compound & case & method & remark & electric quadrupole coupling constant C_Q of the O-17 nucleus [MHz] & quadrupole asymmetry parameter η \\
\hline
a-InGaZnO$_{4}$ (cooling rate 270 K/ps) & O atom (bonded to 2 Ga and 1 Zn; 3.57 Å from the defect) at an O vacancy (charge +2; the missing O was bonded to 1 In and 2 Zn; nearest metals Zn at 1.9 Å, Zn at 2.3 Å, In at 2.4 Å, Zn at 3.3 Å and In at 3.3 Å) & DFT (r2SCAN) & such values missed their lab check; a learned potential made the glass & 4.70 & 0.49 \\